Calculated properties

When rhombohedral BiMgS8Sc3Zn in R3m is calculated with HSE, the formation energy is -1.6 eV atom⁻¹.
When rhombohedral AgGe2SbTe4 in R3m is calculated with r2SCAN+rVV10, the formation energy is -0.1 eV atom⁻¹.
We ran BEEF-vdW on tetragonal BaIr4Si4 in I4/m and found that its formation energy is -0.7 eV atom⁻¹.
We ran r²SCAN on trigonal Ga3KP4Zn in P3m1 and found that its formation energy is -0.5 eV atom⁻¹.
When tetragonal AsNbO10WZr in P4_2 is calculated with r2SCAN+rVV10, the formation energy is -2.5 eV atom⁻¹.
When monoclinic O13Pb4Sn2TeTi in P2_1 is calculated with r2SCANh, the formation energy is -1.8 eV atom⁻¹.
When tetragonal GeHfO8Ti2 in I-42m is calculated with r²SCAN, the formation energy is -3.0 eV atom⁻¹.
We ran r²SCAN on cubic Ca6O8Zr in Fm-3m and found that its formation energy is -3.3 eV atom⁻¹.